* Li3AlGa2O6 [C2/m], Ni-for-Li substitution (site 2 of 2), 1 out of 12: HSE12s computed occupied-unoccupied gap 2.479 eV, M_tot per cell 1 Bohr magnetons, largest atomic spin magnetic moment 0.954 Bohr magnetons
* CaLu2O4 [Fd-3m], neutral antisite Ca on the Lu sublattice, 28-atom simulation cell: B3PW91 computed occupied-unoccupied gap 0.000 eV, M_tot per cell 1 Bohr magnetons, largest atomic spin magnetic moment 0.133 Bohr magnetons
* epsilon-InSe [P-6m2], Y-for-In substitution (site 1 of 2), Y doping level: 6.25%: vdW-DF2 computed occupied-unoccupied gap 0.051 eV
* Ga9NAs8 [P31m], neutral interstitial H, 36-atom simulation cell: DFT-PBEsol (remark: doubtful: the moment doesn't fit the electron count, so bands are partly filled on this k-mesh) computed occupied-unoccupied gap 0.000 eV
* PbTiO3 [P21/m], neutral Pb monovacancy, 30-atom simulation cell: BEEF-vdW computed occupied-unoccupied gap 1.267 eV
* Ba3Y4O9 [R3], Er-for-Y substitution (site 2 of 4), 1 out of 8: DFT-HSE06 computed occupied-unoccupied gap 4.934 eV, M_tot per cell 3 Bohr magnetons, largest atomic spin magnetic moment 2.963 Bohr magnetons
* scheelite-type ScVO4 [I41/a], Nb-for-Sc substitution, 1 out of 8: DFT-PBEsol computed occupied-unoccupied gap 0.000 eV
* HgCrF6 [R-3], neutral interstitial Ar, 32-atom simulation cell: DFT-HSE06 computed occupied-unoccupied gap 2.852 eV, M_tot per cell 8 Bohr magnetons, largest atomic spin magnetic moment 1.723 Bohr magnetons
* PtS [P42/mmc], Sn-for-Pt substitution, 1 out of 16: BEEF-vdW computed occupied-unoccupied gap 0.000 eV
* HfPt4S2Se8, Sb-for-Se substitution (site 6 of 8) in a sheet, 1 out of 16: rev-vdW-DF2 computed occupied-unoccupied gap 0.000 eV
* ordered YSc2.5In0.5N4 [P4/mmm]: DFT (LDA) computed occupied-unoccupied gap 0.141 eV
* Na2CdSnBr6 [R3], In-for-Sn substitution, 1 out of 4: PBE0 computed occupied-unoccupied gap 1.510 eV, M_tot per cell 1 Bohr magnetons, largest atomic spin magnetic moment 0.367 Bohr magnetons
* LiLa2FeO6 [R-3], Ru-for-Li substitution, 1 out of 4: HSE03 (remark: not the ground state) computed occupied-unoccupied gap 1.878 eV, M_tot per cell 17 Bohr magnetons, largest atomic spin magnetic moment 3.346 Bohr magnetons
* ordered In0.875Ga0.125P0.125As0.875 [P1]: DFT-PBEsol computed occupied-unoccupied gap 0.020 eV
* SrCaAgBi [F-43m], neutral antisite Ag on the Ca sublattice, 32-atom simulation cell: DFT-r2SCAN computed occupied-unoccupied gap 0.000 eV
* In5GaSb6 [P1]: MS0 computed occupied-unoccupied gap 0.000 eV